Calculated properties

[r2SCAN+rVV10] Sb3O4Cl (P2/c): volume = 17.8 Å³ per atom